First-principles data

transition-state theory on rev-vdW-DF2//r2SCAN+rVV10 run on Si(100)-(2×1), with one H on each dimer atom, carrying the product of Ru(dmbd)(CO)3 → Ru(dmbd)(CO)2* + CO, reaction Ru(dmbd)(CO)2* + H2 → Ru(dmbd)(CO)(H2)* + CO, at a gas pressure of 10 Pa, in a 1.18 nm² simulation cell (remark: not checked against measurements; other bonds change too) finished: log10 of the net turnover frequency in s⁻¹ at 150 °C, neglecting competing reactions = -18.7, log10 of the net turnover frequency in s⁻¹ at 250 °C, neglecting competing reactions = -14.3, log10 of the net turnover frequency in s⁻¹ at 350 °C, neglecting competing reactions = -11.3, log10 of the net turnover frequency in s⁻¹ at 450 °C, neglecting competing reactions = -9.1
optB88-vdW//r2SCAN+rVV10 run on Cu2O(100) with 5.6 bridging OH per nm² (a model of copper's native oxide), carrying the product of O-H* + Ru(acac)2(CO)2 → O-Ru(acac)(CO)2* + Hacac, reaction Ru(acac)(CO)2* + H2 → RuH(CO)2* + Hacac, surface cell area 1.43 nm² (remark: not checked against measurements; the precursor's own reaction is doubtful; the reference surface relaxed to a lower form; the surface rearranged as it relaxed) finished: reaction energy before product desorption, relative to the separated reactants = -0.70 eV, overall reaction energy, separated reactants to separated products = 0.91 eV, net reaction energy with reactants and products at infinite separation and the surface annealed = 0.79 eV, ΔE_des (gaseous product) = 1.61 eV